Calculated properties

compound & space group & method & E$_f$ [eV/atom] \\
\hline
Zr$_3$Pt & #223 & MS2 & -0.57 \\
TaGe & #109 & r2SCAN & -0.02 \\
In$_4$Ga$_2$AsP$_3$Sb$_2$ & #1 & PET-OMAD-S (machine-learned potential) & -0.17 \\
MgLaCo$_2$P$_2$ & #164 & N12 & -0.95 \\